Calculated properties

According to HSE06+D3(BJ), HfZrTaS6 in P312 has a calculated band gap Eg of 0.0 eV.

At the DFT-HSE06 level, the (10-10) surface of Mn3Rh2Pt in P-3m1 (7.4 Å film) shows a calculated band gap Eg of 0.0 eV.

According to PBEsol+DMFT, the (100) surface of YCoSi in P4/nmm (3.9 Å film) has a calculated band gap Eg of 0.0 eV.

At the DFT-HSE06 level, the (11-20) surface of PdNiAuIn2 in P3m1 (4.4 Å film) shows a calculated band gap Eg of 0.0 eV.